Calculated properties

LaAuGe (P63mc)
functional: SevenNet-l3i5 (machine-learned potential)
ΔE_f: -0.89 eV atom⁻¹

V2NbGa2 (P4/mbm), -1.6% axial strain in the [110] direction
functional: r²SCAN+SOC
density of states within about 0.2 eV of the Fermi energy: 0.469 states/eV per atom